{"compound": "hydroxylated (-111) surface of monoclinic HfO2 with terminal and bridging OH coverages of 2.3 and 2.3 nm⁻², respectively", "system": "reaction O-[C3H9Si]* + Hf(NMe2)4 → O-Hf(NMe2)3* + [C3H9Si]NMe2 (Hf(NMe2)4 = tetrakis(dimethylamido)hafnium) at a full inhibitor layer of (dimethylamino)trimethylsilane (bound by SiMe3(NMe2) + H* → SiC3H9* + C2H7N; 3.1 per nm²), supercell area 1.31 nm², p_gas = 10 Pa", "method": "transition-state theory on HSE06-D3(BJ)//r2SCAN+rVV10", "remark": "not checked against measurements; from a constrained structure, not a true saddle; with estimated vibrations", "Arrhenius activation energy of the reaction from the adsorbed state (250 °C) [eV]": 3.59, "log10 of the rate constant of the reaction from the adsorbed state in s⁻¹ (250 °C)": -28.0, "log10 of the reaction probability per collision (250 °C)": -41.0}
{"compound": "clean Ru(0001)", "system": "reaction [C8H20NSi]* + Hf(NMe2)4 → NMe2* + [C8H20NSi]Hf(NMe2)3* (Hf(NMe2)4 = tetrakis(dimethylamido)hafnium) at a full inhibitor layer of butyl(dimethylamino)dimethylsilane (bound by SiMe2(nBu)(NMe2) → SiC8H20N* + ½ H2; 1.9 per nm²), less one molecule per cell,, supercell area 1.57 nm², p_gas = 10 Pa", "method": "transition-state theory on r2SCAN+rVV10", "remark": "not checked against measurements; from a constrained structure, not a true saddle; the product can fall back, so it assumes a further step that takes 1 s; with estimated vibrations", "log10 of the net rate per site in s⁻¹, ignoring competing reactions (150 °C)": -22.0, "log10 of the net rate per site in s⁻¹, ignoring competing reactions (250 °C)": -17.9, "log10 of the net rate per site in s⁻¹, ignoring competing reactions (350 °C)": -15.2}
{"compound": "bare Cu(111)", "system": "HfI4 adsorbed on a full inhibitor layer of butylphosphonic acid (bound by BuPO3H2 → PC4H10O3* + ½ H2; 5.4 per nm²), 1.48 nm² cell", "method": "r2SCAN+rVV10", "remark": "not checked against measurements", "molecular adsorption energy (negative if bound) [eV]": -0.38}
{"compound": "amorphous SiO2 with 4.1 OH per nm²", "system": "reaction [C6H5O3P]H* + MoO2Cl2 → [C6H5O3P]MoO2Cl* + HCl at a full inhibitor layer of phenylphosphonic acid (bound by PhPO3H2 + OH* → PC6H6O3* + H2O; 3.4 per nm²), less one molecule per cell,, 1.45 nm² cell, gas at 10 Pa", "method": "transition-state theory on r2SCAN+rVV10", "remark": "not checked against measurements; one patch of a glass that a learned potential made; the slab has a lower form; with estimated vibrations", "Arrhenius activation energy of the reaction from the adsorbed state (400 °C) [eV]": 1.05, "log10 of the prefactor of the reaction from the adsorbed state in s⁻¹ (400 °C)": 13.2, "log10 of the rate constant of the reaction from the adsorbed state in s⁻¹ (400 °C)": 5.4, "log10 of the reaction probability per collision (400 °C)": -2.6}
{"compound": "clean Mo(110)", "system": "reaction [C4H11O3Si]H* + MoO2Cl2 → [C4H11O3Si]MoO2Cl* + HCl at a full inhibitor layer of butyltrihydroxysilane (bound by Si(nBu)(OH)3 → SiC4H11O3* + ½ H2; 5.2 per nm²), supercell area 1.54 nm², p_gas = 10 Pa", "method": "transition-state theory on rev-vdW-DF2//r2SCAN+rVV10", "remark": "not checked against measurements; from a constrained structure, not a true saddle; the adsorbed precursor is ionized, so this holds only at about one per cell; the reference layer relaxed to a lower form; the top may be a constrained point on the way into the layer; with estimated vibrations", "Arrhenius activation energy of the reaction from the adsorbed state (400 °C) [eV]": 1.63, "log10 of the rate constant of the reaction from the adsorbed state in s⁻¹ (400 °C)": -0.4}
{"compound": "bare TiN(100) surface", "system": "reaction [C4H9S]* + Ru(cymene)(chd) → [C4H9S]Ru(cymene)* + chd (Ru(cymene)(chd) = (1,3-cyclohexadiene)(p-cymene)ruthenium) at a full inhibitor layer of butanethiol (bound by BuSH → C4H9S* + ½ H2; 5.6 per nm²), supercell area 1.78 nm², p_gas = 10 Pa", "method": "transition-state theory on rev-vdW-DF2//r2SCAN+rVV10", "remark": "not checked against measurements; from a constrained structure, not a true saddle; its electronic state is in doubt; the reference layer relaxed to a lower form; with estimated vibrations", "Arrhenius activation energy of the reaction from the adsorbed state (250 °C) [eV]": 6.89, "log10 of the rate constant of the reaction from the adsorbed state in s⁻¹ (250 °C)": -53.8, "log10 of the reaction probability per collision (250 °C)": -69.2}
{"compound": "bare W(110)", "system": "tetraisopropoxohafnium adsorbed on a full inhibitor layer of aniline (bound by aniline → C6H6N* + ½ H2; 2.7 per nm²), 1.48 nm² cell", "method": "transition-state theory on r2SCAN+rVV10", "remark": "not checked against measurements; with estimated vibrations", "Arrhenius activation energy of molecular desorption (250 °C) [eV]": 1.26, "log10 of the prefactor of molecular desorption in s⁻¹ (250 °C)": 19.9, "log10 of the rate constant of molecular desorption in s⁻¹ (150 °C)": 4.8, "log10 of the rate constant of molecular desorption in s⁻¹ (250 °C)": 7.7, "log10 of the rate constant of molecular desorption in s⁻¹ (350 °C)": 9.6}
{"compound": "Ru(0001) surface covered by disordered RuO2 with 3.8 OH/nm² (Ru native-oxide model)", "system": "reaction [C5H5N]* + Ru(tmm)(CO)3 → [C5H5N]Ru(tmm)(CO)2* + CO (Ru(tmm)(CO)3 = tricarbonyl(trimethylenemethane)ruthenium) at a full inhibitor layer of pyridine (bound by pyridine → pyridine*; 1.9 per nm²), supercell area 1.57 nm², p_gas = 10 Pa", "method": "transition-state theory on r2SCAN+rVV10", "remark": "not checked against measurements; an upper limit; from a constrained structure, not a true saddle; one patch of a glass that a learned potential made; other bonds change too; the final products' energy is unknown; the reference layer relaxed to a lower form; the true top may be higher; with estimated vibrations", "log10 of the net rate per site in s⁻¹, ignoring competing reactions (150 °C)": -23.4, "log10 of the net rate per site in s⁻¹, ignoring competing reactions (250 °C)": -19.2, "log10 of the net rate per site in s⁻¹, ignoring competing reactions (350 °C)": -16.3}
{"compound": "amorphous Al2O3 with 7.2 OH/nm²", "system": "reaction [C2H3O2]* + MoO2(acac)2 → acac* + [C2H3O2]MoO2(acac)* (MoO2(acac)2 = bis(acetylacetonato)dioxomolybdenum) at a full inhibitor layer of acetic acid (bound by AcOH + OH* → C2H3O2* + H2O; 5.4 per nm²), supercell area 1.11 nm², p_gas = 10 Pa", "method": "transition-state theory on HSE06-D3(BJ)//r2SCAN+rVV10", "remark": "not checked against measurements; a higher saddle may lie on the way; crowded by its periodic images; from a constrained structure, not a true saddle; one patch of a glass that a learned potential made; the product can fall back, so it assumes a further step that takes 1 s; the reference layer relaxed to a lower form; the slab has a lower form; with estimated vibrations", "log10 of the net rate per site in s⁻¹, ignoring competing reactions (150 °C)": -33.4, "log10 of the net rate per site in s⁻¹, ignoring competing reactions (250 °C)": -27.9, "log10 of the net rate per site in s⁻¹, ignoring competing reactions (350 °C)": -24.1}
{"compound": "bare Pt(111)", "system": "reaction Ru(tmm)(CO)3 → Ru(tmm)(CO)2* + CO* (Ru(tmm)(CO)3 = tricarbonyl(trimethylenemethane)ruthenium) at a full inhibitor layer of acetic acid (bound by AcOH → C2H3O2* + ½ H2; 7.2 per nm²), 1.67 nm² cell", "method": "rev-vdW-DF2//r2SCAN+rVV10", "remark": "not checked against measurements; from a constrained structure, not a true saddle; the inhibitors move aside, over an unknown barrier", "transition-state energy (relative to the separated reactants) [eV]": 3.76, "activation barrier (from the adsorbed state) [eV]": 4.04, "shift of the transition-state energy by the inhibitor (inhibited less uninhibited surface, each at its best site) [eV]": 6.75}
{"compound": "dimerized Si(100)-(2×1) slab bearing one NH2 per dimer along one side of the row and one H per dimer along the other", "system": "reaction Si-H* + MoOCl4 → Si-Cl* + MoHOCl3, supercell area 1.18 nm², p_gas = 10 Pa", "method": "transition-state theory on r2SCAN+rVV10", "remark": "this method missed its lab check on sticking probabilities; an electron probably moves on adsorption; with estimated vibrations", "log10 of the net rate per site in s⁻¹, ignoring competing reactions (150 °C)": 2.2, "log10 of the net rate per site in s⁻¹, ignoring competing reactions (250 °C)": 3.9, "log10 of the net rate per site in s⁻¹, ignoring competing reactions (350 °C)": 3.8, "log10 of the net rate per site in s⁻¹, ignoring competing reactions (450 °C)": 3.4}
{"compound": "a-WO3 surface (4.1 OH nm⁻²) representing the native oxide of tungsten", "system": "reaction O-H* + MoO2Cl2 → O-MoO2Cl* + HCl at a full inhibitor layer of 3-hexyne (bound by hexyne + H* → C6H11*; 2.7 per nm²), supercell area 1.46 nm², p_gas = 10 Pa", "method": "transition-state theory on optB88-vdW//r2SCAN+rVV10", "remark": "not checked against measurements; from a constrained structure, not a true saddle; one patch of a glass that a learned potential made; with estimated vibrations", "log10 of the net rate per site in s⁻¹, ignoring competing reactions (250 °C)": -10.9, "log10 of the net rate per site in s⁻¹, ignoring competing reactions (400 °C)": -8.6, "log10 of the net rate per site in s⁻¹, ignoring competing reactions (550 °C)": -7.2}